Calculated properties

HfSiO4 [I41/amd], Sc on Hf's site, charge +1, spin 1, about C1 symmetry, nucleus: O with 1 Si at 1.65 Å and 2 Hf at 2.18 to 2.28 Å, 4.39 Å from the atom with the most spin; hybrid DFT (HSE06) (remark: a lower, rearranged state exists); isotropic ¹⁷O hyperfine coupling a -18.8 MHz; axial ¹⁷O hyperfine coupling b (A∥ = a + 2b) -20.0 MHz; quadrupole coupling eQVzz/h of ¹⁷O 3.31 MHz; field-gradient asymmetry η 0.50; net spin on the atom (in its Voronoi cell) 0.238 electrons; net s spin on the atom (in its PAW sphere) 0.006 electrons
MgO, complex of an oxygen monovacancy and magnesium-site lithium, charge 0, spin 1/2, about C4v symmetry, nucleus: O with 6 Mg at 2.09 to 2.11 Å, 4.66 Å from the atom with the most spin, mean of 4 alike; r2SCAN on HSE06 geometries (remark: in a test radical the isotropic part was over 25% off the all-electron value); isotropic ¹⁷O hyperfine coupling a -1.44 MHz; axial ¹⁷O hyperfine coupling b (A∥ = a + 2b) -0.17 MHz
monoclinic ZrO2 [P21/c], Sc on Zr's site next to a vacancy of O, charge +2, spin 1/2, on the O site with 3 Zr at a mean 2.09 Å, about C1 symmetry, nucleus: O with 2 Zr at 2.05 to 2.18 Å and 1 Sc at 2.11 Å, 2.51 Å from the atom with the most spin; hybrid DFT (HSE06); isotropic ¹⁷O hyperfine coupling a -24.0 MHz; axial ¹⁷O hyperfine coupling b (A∥ = a + 2b) -19.8 MHz; quadrupole coupling eQVzz/h of ¹⁷O 1.79 MHz; field-gradient asymmetry η 0.39; net spin on the atom (in its Voronoi cell) 0.116 electrons; net s spin on the atom (in its PAW sphere) 0.004 electrons
beta-Ga2O3 [C2/m, #12], gallium-site palladium, charge -1, spin 1, on the Ga site with 6 O at a mean 2.00 Å, about Cs symmetry, nucleus: O with 2 Ga at 1.79 Å and 1 Pd at 2.12 Å, 2.12 Å from the atom with the most spin; PBEsol on HSE06 geometries; isotropic ¹⁷O hyperfine coupling a -44.0 MHz; axial ¹⁷O hyperfine coupling b (A∥ = a + 2b) -6.33 MHz; quadrupole coupling eQVzz/h of ¹⁷O 6.77 MHz; net spin on the atom (in its Voronoi cell) 0.082 electrons